Calculations on BaSn(PO4)2 (No. 12) with r²SCAN yield a magnetization M of 0.0 μ_B/atom.